With B3LYP-D4/C-PCM, we obtain for the first intermediate in the aqueous cleavage of the B-O bond of B(OH)2-OPO(OH)2 (a cluster model of borophosphosilicate glass) by water (helped by H3PO4) (3 further explicit waters, etchant at 1 mol/L, associative path; at this point: adduct) a B-O distance (bond to the leaving group) of 1.467 Å.